Calculated properties

Ti7V2Os8Si2 [I4/mmm]
functional: r2SCAN
modulus of elasticity in shear: 149 GPa
modulus of elasticity: 375 GPa

V6Rh28Cd7Zn18Si [No. 8]
functional: r2SCAN
modulus of elasticity in shear: 59 GPa
modulus of elasticity: 157 GPa